According to DFT-PBE, the (110) surface plane of Li2PdAl (space group F-43m, #216) (4.3 Å film) (remark: doubtful) has a density of states within about 0.2 eV of the Fermi level of 0.396 states/eV per atom.

At the DFT-PBEsol level, LaRuSi3 (space group I4mm) shows a density of states within about 0.2 eV of the Fermi level of 0.378 states/eV per atom.

At the DFT-PBEsol level, the (111) surface of Ti (space group Fm-3m) (9.5 Å film) shows a density of states within about 0.2 eV of the Fermi level of 2.016 states/eV per atom.

According to DFT-PBEsol, the (11-20) surface plane of PdNiIn3 (space group P3m1, #156) (6.7 Å film) (remark: doubtful) has a density of states within about 0.2 eV of the Fermi level of 0.549 states/eV per atom.

According to DFT-PBE, the (10-10) surface of PtFe (space group R-3m) (6.3 Å film) has a density of states within about 0.2 eV of the Fermi level of 0.975 states/eV per atom, a spin polarisation near the Fermi level of -59.88 % and a largest spin moment on one atom of 3.148 μB.

At the DFT-PBEsol level, the (001) surface of Co2Cu (space group P2/m) (6.1 Å film) shows a density of states within about 0.2 eV of the Fermi level of 1.007 states/eV per atom, a spin polarisation near the Fermi level of -68.55 % and a largest spin moment on one atom of 1.754 μB.

At the DFT-PBE level, the (110) surface plane of beta-brass (CuZn) (6.3 Å film) shows a density of states within about 0.2 eV of the Fermi level of 0.324 states/eV per atom.

At the PW91 level, TiVO4 (space group Cmmm, #65) shows a density of states within about 0.2 eV of the Fermi level of 0.487 states/eV per atom, a spin polarisation near the Fermi level of 99.96 % and a largest spin moment on one atom of 0.950 μB.

At the DFT-PBEsol level, the (100) surface plane of FeCoPd (space group I4mm, #107) (5.8 Å film) shows a density of states within about 0.2 eV of the Fermi level of 0.853 states/eV per atom, a spin polarisation near the Fermi level of -62.22 % and a largest spin moment on one atom of 2.991 μB.

At the DFT-PBE level, the (001) surface plane of rocksalt HfN (space group Fm-3m, #225) (13.5 Å film) shows a density of states within about 0.2 eV of the Fermi level of 0.269 states/eV per atom.

At the DFT-PBEsol level, the (110) surface plane of LaTh3Zn2 (space group Fmm2, #42) (9.7 Å film) shows a density of states within about 0.2 eV of the Fermi level of 1.213 states/eV per atom.

At the DFT (LDA) level, the (001) surface plane of NiAl2 (space group Immm, #71) (8.0 Å film) shows a density of states within about 0.2 eV of the Fermi level of 0.569 states/eV per atom.